Calculated properties

La2SeO5 in #39 by DFT (PBEsol) => calculated energy gap 3.41 eV
HfNH in #216 by hybrid DFT (HSE06) => calculated energy gap 3.10 eV
La2BiO2 in I4/mmm, +3.38% shear strain between [001] and [100] by r²SCAN+D4 => calculated energy gap 0.00 eV
indium aluminum sulfide (InAlS3) in #12 by rVV10 (remark: without LO-TO splitting) => top zone-centre optical mode 463 1/cm
Ru-Rh-Ni-Al compound Ru2RhNiAl4 in #25, under uniaxial strain of -3% in the [100] direction by vdW-DF2 => calculated energy gap 0.00 eV
Sr4Sb2O in #107, under uniaxial strain of -1% in the [001] direction by DFT (PBEsol) => unit-cell parameter a 4.930 Å, lattice parameter c 17.02 Å, crystallographic density Dx 4.896 g/cc, mean nearest-neighbour distance 2.818 Å, minimum first-shell coordination distance d_min of O 2.467 Å, strain averaged over the two transverse directions 0.233 %
Sr2Ni2In3Sn3 in C2 by MACE-MPA-0 (machine-learned potential) => transverse elastic wave velocity in the polycrystal 1.825 km s⁻¹, ΘD (elastic) 207.5 K
Li-Ca-Ru-Ga compound LiCa3Ru2Ga6 in #160 by SOGGA => cell volume per atom 17.8 A^3/atom
KInC2O6 in #148, +0.8% biaxial strain parallel to (0001) by HISS => calculated energy gap 6.59 eV
Cd3ZnS3Te in #160 by LC-ωPBE => B0 67 GPa
AgInGa4Te3SSe4 in #8 by SevenNet-0 (machine-learned potential) => formation energy -0.46 eV atom⁻¹
BiSbAlS4Br in #8 by B1WC => calculated Eg (direct) 2.353 eV
ScSbO4 in #65, under uniaxial strain of +1.6% in the [010] direction by PET-OMat-S+D3(BJ) (machine-learned potential) => cell volume per atom 12.2 A^3/atom
MgTlAsCl6 in #149 by DFT-LDA => direction-averaged hole mass mh (harmonic mean) 1.586 m_e, Hill-averaged shear modulus GH 7.78 GPa, aggregate Young's modulus Y (VRH) 21.01 GPa, elastic stiffness coefficient c11 47.79 GPa, elastic stiffness coefficient c12 28.80 GPa
Lu-Sc-Zn-In compound LuScZnIn in #139, +1.5% biaxial strain parallel to (110) by DFT (PBEsol) => lowest q = 0 optical phonon frequency ν_opt (minus sign if imaginary) 66.10 1/cm
Pb2CdTeO6 in #225 by DFT (r2SCAN) => average electron effective mass 0.36 m_e
Sc-Zr-In compound Sc2ZrIn in #123 by TM => formation energy -0.28 eV atom⁻¹
cobalt zinc germanide (Co2Zn2Ge) in #164, under uniaxial strain of -1.6% in the [11-20] direction by DFT (r2SCAN) => cell volume per atom 13.2 A^3/atom
Sr3Ca5N4Se in #8 by DFT (PBEsol) (remark: doubtful: the gap is so narrow that the bands may be inverted) => average electron effective mass 1.20 m_e
cadmium zinc selenide (CdZn2Se3) in #44, under 4 GPa pressure by HISS => calculated energy gap 2.60 eV
PtSnS2Te2 in #156 by DFT (r2SCAN) => density of states within about 0.2 eV of the Fermi energy 0.213 states/eV per atom
Ca-Sn compound CaSn2 in #164, uniaxial ε_[11-20] = +4.5%, ε⊥ = 0 by DFT (r2SCAN) (remark: without LO-TO splitting) => top zone-centre optical mode 161 1/cm
barium strontium niobium oxide (Ba3SrNb2O9) in #164, -3% biaxial strain parallel to (10-10) by SevenNet-0 (machine-learned potential) (remark: without LO-TO splitting) => top zone-centre optical mode 810 1/cm
Be2Zn3S5 in R3m by DFT (PBEsol) => B0 84 GPa